When manganese gallium aluminum telluride (MnGaAlTe4) (space group P-1) is calculated with r²SCAN+rVV10, the enthalpy of formation is -0.4 eV/atom.

When strontium calcium chromium oxide (SrCa3Cr4O8) (space group P4/mmm) is calculated with r²SCAN+U, the atomic volume is 12 Å^3/atom.

We ran r2SCAN meta-GGA on tungsten manganese cobalt boride (W3MnCo4B4) (space group Pm) and found that its ρ is 12.40 g cm⁻³, its E_hull (compound itself excluded from the hull) is 52 meV/atom, its cohesion energy is 6.22 eV/atom and its DOS at EF is 0.45 per eV per atom.

We ran r²SCAN+rVV10 on In5As4P (space group I4/m) and found that its net magnetic moment μ is 0.0 μB per atom.